DFT results

| formula | symmetry | case | functional | remark | result |
|---|---|---|---|---|---|
| O3SiZn | R32, no. 155 | Al_Si defect, 1/8 substitution | DFT (PBEsol) | - | length of lattice vector a 4.914 Å; unit cell dimension c 12.83 Å; mean distance between the dopant and its 6 nearest neighbours 1.919 Å; lattice volume change on a per-atom basis 0.721 % |
| wurtzite SZn | P6_3mc, no. 186 | Br_S defect, 1/18 substitution | PBE+D4 | doubtful: it includes the strain energy of another functional's geometry | energy of substitution 2.14 eV |